Calculated properties

Task: estimate the PBE result for KSbSr (Pnma, no. 62).
Answer: mass density 3.38 g cm⁻³, signed distance to the hull of all other phases (positive above) -43 meV/atom and atomisation energy per atom 2.53 eV per atom

Task: estimate the r²SCAN result for ZrPt (Pm-3m).
Answer: mass density 12.74 g cm⁻³, signed distance to the hull of all other phases (positive above) 231 meV/atom, atomisation energy per atom 6.66 eV per atom and total DOS at the Fermi energy 0.94 per eV per atom

Q: What does r²SCAN give for LuCuSn (F-43m)?
A: The mass density is 9.31 g cm⁻³, the signed distance to the hull of all other phases (positive above) is -117 meV/atom, the atomisation energy per atom is 4.45 eV per atom and the total DOS at the Fermi energy is 0.13 per eV per atom.

Task: estimate the r2SCAN+rVV10 result for Si4As2Te3 (P-3).
Answer: mass density 3.98 g cm⁻³ and atomisation energy per atom 3.72 eV per atom

Task: estimate the r²SCAN result for CuGdSi (P6$_{3}$/mmc, no. 194).
Answer: mass density 7.21 g cm⁻³, atomisation energy per atom 4.88 eV per atom and total DOS at the Fermi energy 0.46 per eV per atom

Task: estimate the r2SCAN+rVV10 result for Cl$_{9}$Cu$_{3}$Mo$_{2}$ (Cm, no. 8).
Answer: mass density 3.91 g cm⁻³, signed distance to the hull of all other phases (positive above) 40 meV/atom and atomisation energy per atom 3.54 eV per atom

Q: What does r2SCAN+rVV10 give for Li2VF6 (P-31m)?
A: The mass density is 3.40 g cm⁻³, the signed distance to the hull of all other phases (positive above) is 7 meV/atom and the atomisation energy per atom is 4.73 eV per atom.

Q: What does r2SCAN+U give for CrNaO$_{5}$S (C2/c, no. 15)?
A: The mass density is 3.49 g cm⁻³.

Task: estimate the r²SCAN result for ullmannite-type BiIrSe (spin-paired calculation).
Answer: mass density 12.49 g cm⁻³ and atomisation energy per atom 4.30 eV per atom
Experimentally, BiIrSe (pyrite type, P213) has a density of 12.82 g/cm³ (298 K, ordered, X-ray density).

Q: What does PBE give for CeTe (Cmcm, no. 63)?
A: The mass density is 7.13 g cm⁻³, the signed distance to the hull of all other phases (positive above) is 133 meV/atom, the atomisation energy per atom is 4.64 eV per atom and the total DOS at the Fermi energy is 2.97 per eV per atom.

Task: estimate the r2SCAN+rVV10 result for AgBi$_{2}$RbSe$_{4}$ (Cmc2$_{1}$, no. 36).
Answer: mass density 6.53 g cm⁻³, signed distance to the hull of all other phases (positive above) 27 meV/atom and atomisation energy per atom 3.09 eV per atom

Q: What does r²SCAN give for BFe$_{3}$Mn (Pmmn, no. 59)?
A: The mass density is 7.45 g cm⁻³, the signed distance to the hull of all other phases (positive above) is 22 meV/atom, the atomisation energy per atom is 4.85 eV per atom and the total DOS at the Fermi energy is 0.60 per eV per atom.

Q: What does r²SCAN give for ClHOZn (P2$_{1}$, no. 4)?
A: The mass density is 3.11 g cm⁻³ and the atomisation energy per atom is 3.30 eV per atom.

Task: estimate the r2SCAN+rVV10 result for CaSbSr (I4/mmm, no. 139).
Answer: mass density 4.05 g cm⁻³, signed distance to the hull of all other phases (positive above) -45 meV/atom and atomisation energy per atom 3.44 eV per atom

Q: What does PBE give for GaNb$_{4}$Se$_{4}$Te$_{4}$ (F-43m, no. 216)?
A: The mass density is 6.23 g cm⁻³, the signed distance to the hull of all other phases (positive above) is -8 meV/atom, the atomisation energy per atom is 4.57 eV per atom and the total DOS at the Fermi energy is 0.92 per eV per atom.

Task: estimate the PBE result for BaCS3 (Pnma).
Answer: mass density 3.13 g cm⁻³, signed distance to the hull of all other phases (positive above) 126 meV/atom and atomisation energy per atom 4.53 eV per atom